Calculated properties

gas-phase protolysis MoO2Cl2 + (CH3)2NNH2 → MoO2(CH3N(CH3)NH)Cl + HCl by ωB97X-D3(BJ) => r(Mo–N) for the bond formed in the first product 2.01 Å, Mayer's bond order for the new molybdenum-nitrogen bond in the first-listed product 1.35, Hirshfeld charge q(Mo) in the first product 0.84 e, distance between the newly bonded H and Cl atoms in the second product 1.28 Å, H–Cl Mayer bond order in the second product (new bond) 0.99
reaction of adsorbed N,N'-dimethylacetamidinate with adsorbed H2O2 to give adsorbed N,N'-dimethylacetamidine and adsorbed OOH on Ir(111), HMe-amd: N,N'-dimethylacetamidine, Me-amd: N,N'-dimethylacetamidinate by r2SCAN+rVV10//rev-vdW-DF2 (remark: the same calculation in rev-vdW-DF2 missed its lab check; the top lies below the separated reactants or products) => ΔE‡ from the separately adsorbed reactants 0.05 eV
H-terminated Si(110) (apart from the reaction site), band of the Si-Cl stretch of Cl bonded to Si (one mode per cell) at the reacting site before the step SiH2Cl* → SiH* + HCl(g) (at two bonded surface atoms (Ge-SiH2Cl and Ge-H)), A_cell = 1.3 nm² by DFT (PBEsol) => d_avg of the bonds involved in the stretching mode 2.071 Å
Pt(111) without adsorbates, one impact of a neutral 6.8 eV Xe atom, approach at 30° from perpendicular, extrapolated incoming path passing two first-layer Pt atoms at 1.38 and 1.12 Å, target temperature 0 K, depth increasing inward from the highest host atom by r2SCAN molecular dynamics (remark: one trajectory, not a mean) => increase in potential energy at t = 123.2 fs 2.31 eV, increase in potential energy at t = 153.2 fs 2.39 eV, increase in potential energy at t = 212.2 fs 2.17 eV, increase in potential energy at t = 241.1 fs 2.05 eV, increase in potential energy at t = 270.2 fs 1.96 eV, increase in potential energy at t = 328.8 fs 1.26 eV